Within r2SCAN, against HSE06's band edges, interstitial H in Cu2RhIrO4 (copper rhodium iridium oxide) (space group R-3m) is found to have a donor level below the CBM of 1.81 eV and an ionization energy of the deepest defect level, measured from the nearer band edge of 0.32 eV.
Within r2SCAN+rVV10, cobalt sulfarsenide (space group Pmn2_1) is found to have a formation energy of -0.52 eV/atom.
Interstitial H in tetragonal barium cyanamide was studied in DFT-r2SCAN, where its binding energy (BE) of one additional H atom equals -1.99 eV, its change in cell volume induced by one extra hydrogen atom equals 4.8 Å3 and its M_tot(host cell + one H atom) − M_tot(host cell) equals 1 μ_B.
Within DFT-r2SCAN, the (10-10) face of La3CuSnS7 (lanthanum copper tin sulfide) (space group P6_3) is found to have a γ_surf of 0.60 J/m2.
GaAs: GaAs with 2 N and 1 H added, and 2 As and 1 Ga removed, in charge state −2, structure 67b089 was studied in our DFT code (PBEsol), where its relative energy (starting structure = 0) equals 0.00 eV.
⅓ H + ⅓ OH + ⅓ SH on Si(111) at −2% strain was studied in VASP (PBE), where its ΔE_graft equals -0.316 eV per site, its IP equals 4.67 eV and its electron affinity (EA) equals 4.31 eV.
Within DFT-r2SCAN, Bi2Si3As2O12 (space group I2_13) is found to have an atomic volume of 14.2 Å³ per atom.
Within HSE06 level and multiphonon plus radiative capture, with detailed balance, the barium–sulfur complex in Al6Ga30N36 is found to have a DLTS peak temperature T_m of 634 K.
LiAu(IO3)4 (space group C2) was studied in DFT-r2SCAN, where its atomic volume equals 15.9 Å³ per atom.
ZnCl2 (space group P42/nmc) was studied in DFT-HSE06, where its calculated energy band gap equals 5.31 eV.
ThUNi2Sn2 intermetallic (space group P-4m2) was studied in DFT-r2SCAN, where its atomic volume equals 22.7 Å³ per atom.
Within DFT-r2SCAN, NaTlCdF6 (space group I4mm) is found to have a magnetic moment of 0.00 μB/atom.
sulvanite-type copper tantalum selenide (space group P-43m) was studied in DFT-r2SCAN, where its formation energy equals -0.60 eV/atom.
the system SiH2Br(CH3) was studied in VASP (PBE-MBD), where its lattice energy E_latt equals 41.5 kJ/mol and its volume occupied by one mole equals 67.2 cm³/mol.
Within DFT-r2SCAN, Cs3(HF2)2I (space group Amm2) is found to have an atomic volume of 24.3 Å³ per atom.
0.95 µm of GaInP2, doped to 3e16 cm⁻³ was studied in DFT-PBEsol, where its excess energy over the binary phases equals 24.3 meV/atom.